Q: What does DFT (r2SCAN) give for the lithium nickel cobalt oxide Li4NiCo3O8 (R-3m)?
A: The ΔHf is -1.70 eV/atom.

Q: What does DFT (PBE) give for the lead hafnium oxide PbHfO3 (R3c)?
A: The ΔHf is -2.51 eV/atom.

Q: What does DFT (r2SCAN) give for YPd2Cu3 intermetallic (Imm2)?
A: The ΔHf is -0.42 eV/atom.

Task: estimate the DFT (r2SCAN) result for Fe5NiPt2 intermetallic (P-4m2).
Answer: ΔHf -0.18 eV/atom

Task: estimate the DFT (r2SCAN) result for the yttrium scandium oxide Y3ScO6 (R-3).
Answer: ΔHf -3.87 eV/atom

Task: estimate the DFT (r2SCAN) result for the neptunium rhenium boride NpReB4 (Cmmm).
Answer: ΔHf -0.58 eV/atom

Q: What does DFT (PBE) give for B4CN4 (Fmm2)?
A: The ΔHf is -1.00 eV/atom.

Task: estimate the DFT (r2SCAN) result for MnO2 (Fd-3m).
Answer: ΔHf -1.93 eV/atom
Measurements on MnO2 (Braunstein) find a formation enthalpy of -520 kJ/mol (298 K).

Q: What does DFT (r2SCAN) give for the magnesium zinc titanium oxide MgZnTi2O6 (R-3)?
A: The ΔHf is -2.95 eV/atom.

Task: estimate the DFT (PBE) result for the zirconium aluminum carbide Zr2Al3C4 (P63/mmc).
Answer: ΔHf -0.47 eV/atom

Task: estimate the DFT (PBE) result for Mg3Au intermetallic (P63/mmc).
Answer: ΔHf -0.40 eV/atom

Q: What does DFT (r2SCAN) give for WReO5(OH) (Pm)?
A: The ΔHf is -1.83 eV/atom.